We ran r²SCAN with HSE06 band edges on F on O's site in HfZrO4 (P-1) (an ordered alloy, on the 2i site with 1 Hf + 2 Zr + 1 O neighbours at a mean 2.20 Å) (remark: a further charge may be stable; this method missed its lab check) and found that its highest stable defect charge state is 1 e and its lowest stable charge state is 0.00 e.
When lone Al atom on a substrate-free pristine GaSe single layer is calculated with RPBE on r²SCAN+rVV10 geometries (remark: the same calculation in r2SCAN+rVV10 missed its lab check; may not be converged), the adsorption energy at the most stable site, relative to the isolated atom (positive = bound) is 0.57 eV.
We ran ωB97M-V//r²SCAN+rVV10 on the reaction O-H* + Hf(NO3)4 → O-Hf(NO3)3* + HNO3 on hydroxylated ZrO2(-111) in the monoclinic phase, with 4.5 bridging OH/nm² (1.33 nm² periodic slab model) (remark: not checked against measurements) and found that its adsorbed-product state energy with respect to the isolated reactants is -2.19 eV, its ΔE_rxn (separated reactants → separated products) is -1.10 eV, its reaction energy from the separated reactants to the separated products, with the surface annealed is -1.63 eV and its reaction energy for desorption of the gaseous product is 1.08 eV.
We ran optB88-vdW//r²SCAN+rVV10 on 3-hexyne adsorbed on bare TiN(100) surface (1.16 nm² periodic slab model) (remark: not checked against measurements) and found that its E_ads of the molecule (negative = bound) is -0.95 eV.
When Al migration by the vacancy mechanism in Nb2N (P-31m) (on Nb's site, paired with a vacancy of Nb) is calculated with r2SCAN (remark: not checked against measurements), the solute–vacancy binding energy (positive = attractive) is 0.07 eV.
When the protonolysis reaction ScCl3(g) + N2H4(g) → Sc(NH2NH)Cl2(g) + HCl(g) is calculated with transition-state theory with Eckart tunneling on ωB97M-V//ωB97X-D3(BJ) (remark: this method missed its lab check on rates; overstated, as the saddle lies below the reactants; the pair may be trapped as a complex), the common logarithm of the high-pressure limiting rate coefficient in cm³ molecule⁻¹ s⁻¹ at 100 °C is -12.7, the common logarithm of the high-pressure limiting rate coefficient in cm³ molecule⁻¹ s⁻¹ at 200 °C is -12.4, the common logarithm of the high-pressure limiting rate coefficient in cm³ molecule⁻¹ s⁻¹ at 300 °C is -12.4 and the common logarithm of the high-pressure limiting rate coefficient in cm³ molecule⁻¹ s⁻¹ at 400 °C is -12.5.
When the band of the bend of SiH bonded to two Cl and Si (2 modes per cell) at the reacting site after the step SiH2Cl2(g) → SiHCl2* + H* (at two neighbouring top atoms (bare Si and bare Si)) on otherwise H-terminated Si(111) (slab model with a cell area of 1.2 nm²) is calculated with PBEsol (remark: the product may have lower forms), the harmonic vibrational frequency (intensity-weighted average) is 721 1/cm.
When the gas-phase dissociative ionization e⁻ + ZnMe2(NH3) → ZnMe2 + NH3⁺ + 2 e⁻ is calculated with CCSD(T)//ωB97X-D3(BJ) (remark: not checked against measurements), the thermodynamic energy threshold E_thr at 0 K is 10.43 eV.
When the band of the antisymmetric Mo-O stretch of O bonded to Mo (mixed with the bend of OH bonded to Ge; one mode per cell) at the reacting site after the step O-H* + MoO2Cl2 → O-MoO2Cl* + HCl on (OH + H)/Ge(100)-(2×1) with one pair on every dimer and all pairs oriented alike along the row (slab model with a cell area of 1.3 nm²) is calculated with r²SCAN+rVV10 (remark: not checked against measurements; this method's intensities are noisy on Si and Ge, and weak ones by twofold or more; the product may have lower forms), the IR intensity per cell from the dynamic dipole normal to the surface is 120 km/mol.
When the reaction AlEt3 → AlEt2* + Et* (AlEt3 = triethylaluminium) at a full inhibitor layer of (dimethylamino)trimethylsilane (bound by SiMe3(NMe2) → SiC5H14N* + ½ H2; 2.0 per nm²) on clean molybdenum (110) surface (1.54 nm² slab cell, gas phase at 10 Pa) is calculated with transition-state theory on r²SCAN+rVV10 (remark: not checked against measurements; the inhibitors move aside, over an unknown barrier; with estimated vibrations), the Arrhenius activation energy of the reaction from the adsorbed state at 250 °C is 0.24 eV, the log10(ν / s⁻¹) of the reaction out of the adsorbed state at 250 °C is 13.0, the lg(k/s⁻¹) for the reaction starting from the adsorbed state, 250 °C is 10.8, the base-10 logarithm of the reverse rate coefficient in s⁻¹ at 250 °C is 3.2 and the log10 of the reaction probability per surface collision at 250 °C is 0.0.
When the gas-phase dissociation ZnMe(NEtMe)⁻ → Zn(NEtMe) + CH3⁻ is calculated with ωB97M-V//ωB97X-D3(BJ) (remark: not checked against measurements; the ion is at best metastable), the E_diss at 0 K is 2.86 eV.
When the gas-phase dissociative electron attachment e⁻ + SnMe3 → SnMe2 + CH3⁻ is calculated with CCSD(T)//ωB97X-D3(BJ) (remark: not checked against measurements), the thermodynamic energy threshold E_thr at 0 K is 1.58 eV.